Compound & System & Theory & Remark & Shortest Co-O distance from the solute [Å] & Shortest Co-Cu distance from the solute [Å] & Bader charge of the Co solute [e] & Hirshfeld magnetic moment of the Co solute [μB] & Voronoi volume of the Co solute [Å³] \\
\hline
Co at the coincidence interface of Cu(111) with O-terminated α-Al2O3(0001) & most stable site, one solute atom per 0.72 nm², matched at 13:4 surface cells, rotated by 13.9°, Al2O3 strained by -4.2% and -4.2% & r²SCAN & an idealized interface, with no sites tried inside the Al2O3; the host has moments that may be an artifact & 1.89 & 2.40 & 0.99 & 2.39 & 10.4 \\